DFT results

r2SCAN+rVV10//rev-vdW-DF2 predicts that CC(O)O on Ir(100) (remark: the same calculation in rev-vdW-DF2 missed its lab check) has a reaction energy to form it from the gases CH4, H2O and H2 of 3.39 eV. RPBE//rev-vdW-DF2 predicts that CH3C(CH)CH2 adsorbed on Al/Cu-terminated η2-CuAl(001) (axes b < c < a) (remark: the same calculation in rev-vdW-DF2 missed its lab check) has a formation energy with CH4(g) and H2(g) as reference states of 4.13 eV. r²SCAN predicts that interstitial oxygen near the 4H-SiC(11-20)/SiO2 interface (1.4 Å into the 4H-SiC from interface 1, bonded to 2 Si at charge +2, bonded to 3 Si at charge -2, Fermi level at the VBM of 4H-SiC, against O2 molecules) (remark: one site in one model; includes a wider rearrangement of the stack; the defect moves or rebonds away from this site; not checked against measurements) has an E_form(q = 0) of -1.16 eV, an E_form(q = -1) of 2.04 eV and an E_form(q = -2) of 5.00 eV. HSE predicts that interstitial B near the interface of HfO2/SiO2 on Si(001) (model 2) (0.0 Å into the amorphous SiO2 from interface 3, the second interface of SiO2 with HfO2, bonded to 2 O at charge +3, bonded to 2 Hf + 1 O at charge -1, Fermi level at the VBM of Si, against α-rhombohedral B) (remark: one site in one model; not checked against measurements) has an E_form(q = 0) of 3.40 eV. rev-vdW-DF2 gives CCHC on the (111) surface of rhodium precovered with 6.0 nitrogen atoms per nm² (A = 1.01 nm²) (remark: this method missed its lab check on clean surfaces; the layer has a lower arrangement that the search missed) a formation energy with CH4(g) and H2(g) as reference states of 4.75 eV and a change in adsorption energy relative to the clean surface (positive = weaker binding) of 0.89 eV.